| Formula | Symmetry | System | Functional | Remark | Result | measured |
|---|---|---|---|---|---|---|
| L12-ordered Fe$_3$Pt | - | lead substituting for iron (PbFe), 1 in 24 | PET-OMat-S (machine-learned potential) | - | energy of substitution 1.42 eV | - |
| AgGa$_2$Pd$_8$ | C2/m | (110) surface, 3.8 Å film | DFT-r2SCAN | - | DOS within ~0.2 eV of E$_F$ 0.526 states/eV per atom | - |
| Mo$_3$Nb | P4/mmm | - | DFT-HSE06 | - | DOS within ~0.4 eV of E$_F$ 0.410 states/eV per atom | - |
| AgCa$_2$Se$_4$Y | P2/m | - | vdW-DF | - | atomic volume 26.7 Å^3/atom | - |
| cadmium metastannate (CdSnO$_3$) | R3c | neutral interstitial fluorine atom (F$_{\mathrm{i}}$), 40-atom cell | DFT (LDA) | - | total spin magnetic moment of the cell 1 μB; largest on-site spin moment 0.545 μB | - |
| Y3IrCu2Al3 | P-62m | - | SevenNet-0 (machine-learned potential) | - | atomic volume 19.5 Å^3/atom | - |
| NSc$_2$Sn$_2$Ti$_2$ | I4/mmm | (001) surface, 14.7 Å film | DFT (LDA) | doubtful: it includes the strain energy of another functional's geometry | specific surface energy 0.82 J/m² | - |
| Ca$_3$PdZn$_8$ | C2/m | - | DFT-PBEsol | doubtful: it relaxed to a cell whose proportions differ from the given one's by over 8% | softest optical mode frequency at q = 0 (negative if unstable) 84.06 cm⁻¹ | - |
| Cu$_2$GeMgTe$_4$ | I$\bar{4}$2m | mercury substituting for copper (HgCu), 1 in 10 | PET-OMat-S (machine-learned potential) | - | energy of substitution 0.31 eV | - |
| Ge$_3$Se$_2$Sn$_2$Te$_3$ | R3m | (11$\bar{2}$0) surface, 4.2 Å film | MACE-MPA-0 (machine-learned potential) | - | specific surface energy 0.15 J/m² | - |
| GeLa$_2$MgO$_6$ | R$\bar{3}$ | zirconium substituting for lanthanum (ZrLa), 1 in 6 | r2SCAN+D3(BJ) | - | theoretical width of the largest electronic gap close to E$_F$ 4.298 eV; theoretical highest occupied to lowest unoccupied eigenvalue gap 0.000 eV | - |
| BMoNb | P2$_1$/m | - | TM | - | DOS within ~0.4 eV of E$_F$ 0.379 states/eV per atom | - |
| AgPSe | Pnma | (100) surface, 12.3 Å film | MS-PBEl | - | work function 4.34 eV | - |
| PbSeSn$_4$Te$_4$ | I4/mmm | (100) surface, 6.6 Å film | DFT-r2SCAN | - | specific surface energy 0.45 J/m² | - |
| CHf$_2$Tl MAX phase | - | - | DFT-PBEsol | - | DOS within ~0.4 eV of E$_F$ 0.281 states/eV per atom | - |
| B$_2$Pt$_3$ | R$\bar{3}$c | (10$\bar{1}$0) surface, 5.1 Å film | DFT-r2SCAN | doubtful | DOS within ~0.2 eV of E$_F$ 0.285 states/eV per atom | - |
| CrO$_8$RbS$_2$ | P$\bar{3}$ | selenium substituting for sulfur (SeS), 1 in 6 | PBEsol+DMFT | - | long-time d-shell moment in the paramagnet (maximum over sites) 2.941 μB; maximum instantaneous local moment of a d shell 3.073 μB | - |
| ordered Mg$_{0.5}$Zn$_{1.5}$Rh | P2$_1$/m | - | mBEEF | - | DOS within ~0.4 eV of E$_F$ 0.374 states/eV per atom | - |
| cubic cuprous nitride | - | silver substituting for copper (AgCu), 1 in 24 | DFT-HSE06 | - | theoretical width of the largest electronic gap close to E$_F$ 0.895 eV; theoretical highest occupied to lowest unoccupied eigenvalue gap 0.895 eV | undoped Cu3N (Pm-3m): band gap = 1.75 eV |
| Co$_7$Rh$_3$ | Amm2 | - | DFT-PBEsol | - | magnetization M 1.32 μ_B/atom | - |
| RuV$_7$ | I4/mmm | (100) surface, 10.5 Å film | PET-OMat-S (machine-learned potential) | - | specific surface energy 2.61 J/m² | - |
| Au$_2$SnSrZn | I$\bar{4}$m2 | copper substituting for zinc (CuZn), 1 in 5 | DFT-r2SCAN | - | unit cell dimension a 4.413 Å; c lattice constant 11.84 Å; mean dopant–neighbour distance over the 4 closest atoms 2.800 Å; change in average atomic volume -0.564 % | - |
| Al6As5Sb | Pmm2 | - | DFT-HSE06 | - | theoretical width of the largest electronic gap close to E$_F$ 1.490 eV; theoretical highest occupied to lowest unoccupied eigenvalue gap 1.490 eV | - |
| ScZr2Co | Pnma | (100) surface, 12.3 Å film | MACE-MPA-0 (machine-learned potential) | - | specific surface energy 1.68 J/m² | - |